Calculated properties

| compound | space group | case | experiment | functional | result |
|---|---|---|---|---|---|
| Cu2CaO4 | I41/a | - | - | HSEsol | calculated minimum vertical gap between the valence and conduction bands 2.39 eV; density 5.18 g cm⁻³; energy above the convex hull of competing phases -3 meV atom⁻¹ |
| W2Ti2C3N | P63/mmc | - | - | DFT-r2SCAN | shear elastic modulus 226 GPa; Young's modulus 554 GPa |
| Ti2Na2As2O | I4/mmm | - | - | DFT-r2SCAN | ΔE_f -1.44 eV atom⁻¹ |
| K2PaCl6 | P21/c | - | - | r²SCAN+rVV10 | shear elastic modulus 4 GPa; Young's modulus 12 GPa |
| Cu6AgO8 | Fm-3m | (111) face, slab: large | - | DFT-r2SCAN | F adsorption energy (r2SCAN) 0.16 eV |
| BeCN2 | P-1 | - | - | DFT-r2SCAN | density 2.13 g cm⁻³; energy above the convex hull of competing phases 60 meV atom⁻¹; cohesive energy 5.77 eV atom⁻¹ |
| BiVO4 (bismuth vanadate) | I41/acd | - | BiVO4 (pucherite, Pbcn): density 6.57 g/cm³ | DFT-r2SCAN | density 6.31 g cm⁻³; energy above the convex hull of competing phases 25 meV atom⁻¹; cohesive energy 5.14 eV atom⁻¹ |
| Hf8KC2N8 | P2/m | - | - | DFT-r2SCAN | cell volume per atom 14.0 Å3/atom |
| CaSrI4 | P212121 | - | - | r²SCAN+rVV10 | shear elastic modulus 11 GPa; Young's modulus 28 GPa |
| Ni4Al3Si5 | R3m | (0001) surface, no spin | - | DFT-r2SCAN | surface energy γ 1.48 J m-2 |
| Al2SrC2 | P-3m1 | - | - | DFT-HSE06 | calculated band-gap energy 1.12 eV |
| Sn2TiCd2O8 | C2/m | - | - | DFT-r2SCAN | magnetic moment 0.00 μB per atom |
| Rb3W2O8 | P-1 | - | - | DFT-HSE06 | calculated band-gap energy 4.81 eV |
| BeLiB5As | Cmce | Ge_{As} | - | r²SCAN+rVV10, against HSE06's band edges | acceptor charge transition level referenced to the VBM 0.89 eV; depth of the defect's deepest level from the nearer band edge 0.89 eV; acceptor PL peak energy 1.80 eV; classical barrier for nonradiative carrier capture 1.75 eV |
| Be3EuO4 | P-62c | - | - | DFT-r2SCAN | incompressibility 150 GPa |
| GaZnCa2 | Fm-3m | - | - | DFT-r2SCAN | cell volume per atom 24.3 Å3/atom |
| YAlO3 (yttrium orthoaluminate) | Ia-3 | - | YAlO3 (orthorhombic perovskite, Pnma): density 5.35 g/cm³ | DFT-r2SCAN | density 4.67 g cm⁻³; energy above the convex hull of competing phases 49 meV atom⁻¹; cohesive energy 6.84 eV atom⁻¹ |
| AlScCa3SiS8 | P21/m | - | - | DFT-r2SCAN | incompressibility 52 GPa |
| TiS5 | Cmcm | (041) face | - | r²SCAN+rVV10 | surface energy γ 0.26 J m-2 |
| Zn3Pt | Pm-3m | (110) face | - | DFT-r2SCAN | WF 4.65 eV |
| CeCmO4 | P4/nmm | - | - | DFT-r2SCAN | density 9.38 g cm⁻³; energy above the convex hull of competing phases 6 meV atom⁻¹; cohesive energy 6.55 eV atom⁻¹; N(E_F) 0.26 per eV per atom |
| Ca3HgZn2Al10Te20 | P1 | neutral Al vacancy, Al-rich | - | DFT-r2SCAN | formation energy E_f 0.45 eV |
| Cu3Ac | R-3m | - | - | r²SCAN+rVV10 | ΔE_f -0.11 eV atom⁻¹ |
| LiGaSe2 (lithium gallium selenide) | P-4m2 | - | - | r²SCAN+rVV10 | incompressibility 45 GPa |